When a surface Si atom (bonded to 3 Si, and to O of the adsorbate; 0.3 Å below the adsorbate-free surface's top heavy atom) beside reacted SOCl2 (split into OS (on Si) and 2 × Cl (on Si)) on bare (100)-oriented silicon surface with asymmetric dimers in a primitive (2×2) pattern (surface coverage 0.85 nm⁻²) is calculated with r2SCAN ΔSCF on r2SCAN+rVV10 geometries (remark: its lab check passed, but had no case like this; other products may be lower), the core-level Si 2p3/2 binding energy (from the vacuum level of the adsorbate-free surface, calibrated to one measured line) is 105.10 eV, the core-level Si 2p3/2 binding-energy shift (relative to the substrate's own line) is 0.86 eV, the initial-state part of the Si 2p3/2 shift (relative to the substrate's own line) is 0.61 eV and the final-state (screening) part of the Si 2p3/2 shift (relative to the substrate's own line) is 0.25 eV.